According to r2SCAN on r2SCAN+rVV10 geometries, an m-ZrO2 (001) slab in vacuum (P21/c, 6 cation layers) (2×1 cell, bare, doped with 2 Ga for Zr and 1 O vacancy per 54 Å² cell, dopants in the second cation layer) (remark: the same calculation in r2SCAN+rVV10 missed its lab check; the doped film is only metastable; the doped film is only metastable with the dopants in the middle) has an E(Ga at site) − E(Ga at mid-film), negative if favorable of -0.305 eV per Ga.